Computed values

- CoPt2 [Immm]: r2SCAN ε_1 at 633 nm -17, imaginary part of the dielectric function at 633 nm 28